With r2SCAN, we obtain for an O atom (bonded to 2 In and 1 Zn; 3.56 Å from the defect) at interstitial H (charge +1; as a hydroxyl; nearest metals In at 2.6 Å, In at 2.6 Å, In at 3.0 Å, Ga at 3.0 Å and Zn at 3.3 Å) in amorphous InGaZnO4 with a low mass density of 4.75 g cm⁻³ (remark: such values missed their lab check; a learned potential made the glass) a ¹⁷O quadrupole coupling C_Q (eQV_zz/h) of 4.91 MHz and an electric field gradient asymmetry parameter of 0.19.
Calculations on an O atom (bonded to 3 In at 2.10 to 2.14 Å) in amorphous In2O3 (defect-free, quenched sample 2) with r2SCAN (remark: such values missed their lab check; a learned potential made the glass) yield a ¹⁷O quadrupole coupling C_Q (eQV_zz/h) of 4.99 MHz and an electric field gradient asymmetry parameter of 0.18.
With LAK on r2SCAN geometries, we obtain for an O atom (bonded to 2 In and 2 Zn; 3.72 Å from the defect) at an O vacancy holding two H (charge +2; as one H on metal and a hydroxyl; the missing O was bonded to 4 In; nearest metals In at 2.0 Å, In at 2.3 Å, In at 2.4 Å, In at 2.7 Å and In at 3.6 Å) in amorphous In-Ga-Zn oxide (In:Ga:Zn = 2:1:1) (remark: such values missed their lab check; a learned potential made the glass) a ¹⁷O quadrupole coupling C_Q (eQV_zz/h) of -2.58 MHz.
Calculations on an O atom (bonded to 1 In and 2 Ga at 1.82 to 2.09 Å) in non-crystalline In–Ga–Zn oxide with [In]:[Ga]:[Zn] = 4:2:3 (defect-free, quenched sample 5) with r2SCAN with semicore states (remark: such values missed their lab check; a learned potential made the glass) yield a ¹⁷O quadrupole coupling C_Q (eQV_zz/h) of 5.74 MHz.
With r2SCAN, we obtain for an O atom (bonded to 4 In at 2.10 to 2.52 Å) in non-crystalline In–Ga–Zn oxide with [In]:[Ga]:[Zn] = 10:1:1 (defect-free, quenched sample 3) (remark: such values missed their lab check; a learned potential made the glass) a ¹⁷O quadrupole coupling C_Q (eQV_zz/h) of 2.69 MHz and an electric field gradient asymmetry parameter of 0.35.
With LAK on r2SCAN geometries, we obtain for an O atom (bonded to 2 In and 2 Zn; 3.23 Å from the defect) at an O vacancy holding one H (charge +1; as H on metal; the missing O was bonded to 2 In and 1 Zn; nearest metals In at 2.1 Å, In at 2.1 Å, Zn at 2.2 Å, In at 3.2 Å and Zn at 3.2 Å) in amorphous In-Ga-Zn oxide (In:Ga:Zn = 5:1:3) (remark: such values missed their lab check; a learned potential made the glass) a ¹⁷O quadrupole coupling C_Q (eQV_zz/h) of 5.02 MHz.
With LAK on r2SCAN geometries, we obtain for an O atom (bonded to 1 Ga and 3 Zn; 3.42 Å from the defect) at interstitial H (charge -1; as a hydroxyl; nearest metals In at 2.6 Å, In at 2.7 Å, In at 2.7 Å, Zn at 2.8 Å and Ga at 2.9 Å) in non-crystalline In–Ga–Zn oxide with [In]:[Ga]:[Zn] = 5:1:6 (remark: such values missed their lab check; a learned potential made the glass; metals trap two of the electrons, and in HSE06 such forms are almost never as stable as charge +1; includes a lasting rearrangement of the glass) a ¹⁷O quadrupole coupling C_Q (eQV_zz/h) of 4.47 MHz.
With HSE06 on r2SCAN geometries, we obtain for an O atom (bonded to 3 In; 3.46 Å from the defect) at an O vacancy (charge +2; the missing O was bonded to 3 In; nearest metals In at 2.3 Å, In at 2.4 Å, In at 2.5 Å, In at 2.8 Å and Ga at 3.7 Å) in In-Ga-O in the amorphous phase (In:Ga at. ratio 3:1) (remark: such values missed their lab check; a learned potential made the glass) a ¹⁷O quadrupole coupling C_Q (eQV_zz/h) of 5.03 MHz.